Simulation summary

## SnSiGe₂(112̄0) (#156), d_slab = 8.2 Å, hydrogen termination
PBE results
remark: doubtful: it includes the strain energy of another functional's geometry
surface energy referenced to the bulk and molecular H₂: 0.296 J/m²

## zinc-blende SiGe (F-43m), (110) surface, 11.8 Å film, hydrogen-capped
optB88-vdW results
remark: doubtful: it includes the strain energy of another functional's geometry
surface energy referenced to the bulk and molecular H₂: 0.267 J/m²